First-principles data

atomic Cl adsorbed on Ni-terminated δ-Ni2Si(100) (axes b < a < c) precovered with 11.5 H per nm², 1.05 nm² cell by optB88-vdW//rev-vdW-DF2 (remark: the same calculation in rev-vdW-DF2 missed its lab check on clean surfaces; the layer rearranges into a higher form than its reference, and a lower one may exist) → adsorption energy (negative values indicate binding) -2.97 eV, adsorption energy penalty vs. the clean surface (positive = weaker binding) 0.54 eV
CH3N(CH3)CH2CH2NCH2 adsorbed on Al-terminated NiAl(100) by r2SCAN+rVV10//rev-vdW-DF2 (remark: the same calculation in rev-vdW-DF2 missed its lab check) → adsorption energy (negative values indicate binding) -3.70 eV, formation energy referenced to gas-phase CH4, NH3 and H2 3.28 eV
Ir(C2H4)2(acac) adsorbed on Ir(111) precovered with 6.2 CH3 per nm², 1.61 nm² cell, acac: acetylacetonate by r2SCAN+rVV10//rev-vdW-DF2 (remark: the same calculation in rev-vdW-DF2 missed its lab check on clean surfaces) → adsorption energy (negative values indicate binding) -0.86 eV
MoO2I* on Mo(111) by optB88-vdW//rev-vdW-DF2 (remark: the same calculation in rev-vdW-DF2 missed its lab check; a pose with a barely broken bond is lower; some starts fell apart, so it may be short-lived) → adsorption energy (negative values indicate binding) -7.00 eV, formation energy taking Mo(s), HI(g), H2O(g) and H2(g) as the reference states -5.56 eV
Si2H6/NiSi(111) adsorption system (Ni/Si-terminated, 1.7 CH2CHCH2/nm² preadsorbed), 1.16 nm² cell by r2SCAN+rVV10//rev-vdW-DF2 (remark: the same calculation in rev-vdW-DF2 missed its lab check on clean surfaces; an adsorbed state may be short-lived; it may split as it lands) → adsorption energy (negative values indicate binding) -0.47 eV
SiH2Cl2 adsorbed on β-Si3N4(0001) with 6.0 Cl and 6.0 NH per nm², coverage 0.67 per nm², intact by RPBE-D3//r2SCAN+rVV10 (remark: not checked against measurements) → E_ads (negative for stable adsorption) -0.23 eV
Si3H8 adsorbed on the Si-terminated TaSi2(10-12) surface precovered with 11.8 Si atoms/nm², 1.53 nm² cell by r2SCAN+rVV10//rev-vdW-DF2 (remark: the same calculation in rev-vdW-DF2 missed its lab check on clean surfaces) → adsorption energy (negative values indicate binding) -0.61 eV
HCOOH on Cp-precovered Rh(111) (1.3 Cp/nm²), 1.57 nm² cell by r2SCAN+rVV10//rev-vdW-DF2 (remark: the same calculation in rev-vdW-DF2 missed its lab check on clean surfaces; the slab's lower magnetic state isn't used) → adsorption energy (negative values indicate binding) -0.87 eV